Calculated properties

Crystal; System; Theory; Remark; Shortest Ti–N bond [Å]; Longest Ti-N bond distance [Å]; Ti–F bond length to the adsorbate [Å]
clean TiN(100); "surface Ti atom (bonded to 5 N, and to F of the adsorbate; level with the adsorbate-free surface's top heavy atom; one of 4 alike) beside the adsorbed product of the step WF6 → WF5* + F*, coverage 0.86 × 10¹⁴ cm⁻²"; r2SCAN+rVV10; "the program warned about the relaxation's electronic state; the product may have lower forms"; 2.06; 2.18; 2.07